DFT results

isolated neutral Al–Os diatomic system, head-on impact, CM-frame energies, lowest electronic state obtained
functional: scalar-relativistic LDA
remark: not checked against measurements; lacks spin-orbit coupling, which matters here
distance of closest approach (at 1 eV): 1.697 Å
distance of closest approach (at 3 eV): 1.634 Å
distance of closest approach (at 10 eV): 1.482 Å
distance of closest approach (at 30 eV): 1.273 Å
distance of closest approach (at 100 eV): 1.016 Å

amorphous In-Ga-Zn oxide (In:Ga:Zn = 2:1:3), Zn atom (bonded to 4 O; 3.66 Å from the defect) at an O vacancy holding two H (charge +2; as one H on metal and a hydroxyl; the missing O was bonded to 1 In and 3 Zn; nearest metals Zn at 1.7 Å, Zn at 2.2 Å, Zn at 2.2 Å, In at 2.5 Å and Zn at 3.0 Å)
functional: LAK on r2SCAN geometries
remark: such values missed their lab check; a learned potential made the glass
quadrupole coupling C_Q of ⁶⁷Zn: 29.9 MHz

the reaction SiH3Br* → SiH3* + Br* on Si-terminated tetragonal WSi2(112)
functional: optB88-vdW//rev-vdW-DF2
remark: not checked against measurements
reaction energy (each species adsorbed separately): -1.29 eV

dried a-SiO2 slab with a free OH coverage of 1.4 nm⁻² and strained Si exposed at the surface, F atom (in BF2; bonded to B; one of 2 alike) of reacted BF3 (split into BF2 (on O) and F (on Si)), adsorbate coverage of 0.69 per nm²
functional: r2SCAN ΔSCF on r2SCAN+rVV10 geometries
remark: its lab check passed, but had no case like this; one small patch, and a learned potential made the glass; the surface is metastable, as it has a lower form; other products may be lower
core-level F 1s binding energy (from the vacuum level of the adsorbate-free surface, calibrated to one measured line): 693.42 eV

isolated neutral Br–Ru diatomic system, lowest electronic state identified
functional: scalar-relativistic r2SCAN
highest occupied orbital energy (0.3 Å apart): -5.07 eV
highest occupied orbital energy (0.35 Å apart): -1.07 eV
highest occupied orbital energy (0.4 Å apart): -2.41 eV
highest occupied orbital energy (0.45 Å apart): -5.38 eV
highest occupied orbital energy (0.5 Å apart): -5.72 eV
highest occupied orbital energy (0.6 Å apart): -4.81 eV

a free-standing (100) film of 6 cation layers cut from polar orthorhombic (Pca21) HfO2, polar axis c, 1×2 cell, bare, doped with 2 N for O and 1 O vacancy per 51 Å² cell, dopants in the second cation layer
functional: PBEsol on r2SCAN+rVV10 geometries
remark: the same calculation in r2SCAN+rVV10 missed its lab check; the doped film is only metastable with the dopants in the middle
segregation energy from the film's middle (negative if favorable): -0.270 eV per N

wurtzite-type GaN with beryllium substituted on 12.5% and titanium on 12.5% of the cation sites, zero stress, one Ga36Be6Ti6N48 special quasirandom structure (SQS)
functional: r2SCAN
remark: not checked against measurements
electromechanical coupling kt²: 2.3 %

sublimation 1/2 Zn2(C10H24N3O)2(Me)2(s) → ZnC11H27N3O(g) (C10H24N3O has SMILES CN(C)CC([O-])(CN(C)C)CN(C)C), molecular crystal, SG P21/c, 2 f.u./primitive cell
functional: rev-vdW-DF2
remark: this method missed its lab check on differences between like compounds; probably too high, as the crystal has no thermal expansion or disorder
sublimation entropy at 298 K and 1 bar: 255 J/(mol K)

reaction MoH2(EtCp)* → MoH(EtCp)* + H* on Mo(110)
functional: rev-vdW-DF2
Mo-H distance in the transition state (breaking bond): 2.56 Å
magnitude of the transition state's imaginary frequency (rigid slab): 341 cm-1
net Bader charge on the adsorbate in the transition state: -0.62 e
zero-point correction to the forward barrier: -0.05 eV

bare NiSi (010) substrate (Pnma axes, b < a, c), surface Ni atom (bonded to H and 4 Si, and to Si of the adsorbate; 0.2 Å above the adsorbate-free surface's top heavy atom) beside reacted trisilylamine (split into H7NSi3 (on Ni and Si), H (on Si) and H (on Ni)), adsorbate coverage of 0.89 per nm²
functional: r2SCAN ΔSCF on r2SCAN+rVV10 geometries
remark: its lab check passed, but had no case like this; the thin slab distorts; the surface is metastable, as it has a lower form; its calibration, in a metal, may not carry over; other products may be lower
core-level Ni 2p3/2 binding energy (from the Fermi level, calibrated to one measured line): 853.84 eV

gas-phase reaction RhCp(C4H6) → RhCp + butadiene, C4H6: butadiene
functional: CCSD(T)//PBE0-D3(BJ)
remark: not checked against measurements
bond dissociation enthalpy at 298 K: 351.7 kJ/mol

O in place of one Ir atom in the top plane of the Ir(100) surface, O relaxes off the site
functional: rev-vdW-DF2
remark: this method missed its lab check on pure metals; the real surface reconstructs, unlike this one; metastable, as the impurity lies lower away from the site
substitution energy (O taken from gaseous H2O minus H2, Ir returned to solid Ir): 1.05 eV
segregation energy (from the like site 3.8 Å deep, negative if this site is favored): -3.30 eV

structurally amorphous CoAl, melt-quenched, begun with parallel moments, atoms at rest, two spin channels in parallel
functional: LDA + Kubo-Greenwood on PBEsol geometries
remark: the same calculation in PBEsol missed its lab check on glasses; spin mixing could raise it; a learned potential made the glass
residual resistivity: 167 μΩ cm

amorphous In-Ga oxide (In:Ga = 1:1), Ga atom (neighbours O at 1.83, 1.85 and 1.89 Å; H at 1.64 Å; nearest metal In at 3.16 Å; 1.64 Å from the defect) at an O vacancy holding two H (charge 0; as two H on metals; the missing O was bonded to 1 In and 2 Ga; nearest metals Ga at 1.9 Å, Ga at 2.0 Å, In at 2.2 Å, In at 3.5 Å and Ga at 3.7 Å)
functional: r2SCAN ΔSCF
remark: not checked against measurements; a learned potential made the glass
core-level Ga 2p binding-energy shift (relative to its element's mean in the defect-free film): 0.13 eV

amorphous mixed oxide of indium, gallium and zinc in the atomic proportions 1:1:4, O atom (bonded to 1 Ga and 3 Zn; 3.77 Å from the defect) at interstitial H (charge -1; as H on metal; nearest metals Zn at 1.7 Å, Zn at 1.8 Å, Zn at 2.2 Å, Zn at 2.7 Å and Zn at 2.9 Å)
functional: r2SCAN
remark: not checked against measurements; a learned potential made the glass; usually not the lowest form at this charge; without the cell's charged background, about 0.2 eV higher per unit of positive charge; with the core hole its sign may differ
initial-state O 1s binding-energy shift (relative to its element's mean in the defect-free film): 0.15 eV
initial-state O 1s binding-energy shift (relative to the same atom without the defect): -0.14 eV

bare α-Al2O3(0001), Cl atom (in Cl4Mo; bonded to Mo; one of 2 alike) of the adsorbed product of the step MoCl5 → MoCl4* + Cl*, coverage 0.73 per nm²
functional: r2SCAN ΔSCF on r2SCAN+rVV10 geometries
remark: not checked against measurements; the product may have lower forms
core-level Cl 2p3/2 binding-energy shift (relative to Cl bonded to H in gaseous HCl): -4.20 eV
initial-state part of the Cl 2p3/2 shift (relative to Cl bonded to H in gaseous HCl): -1.10 eV
final-state (screening) part of the Cl 2p3/2 shift (relative to Cl bonded to H in gaseous HCl): -3.10 eV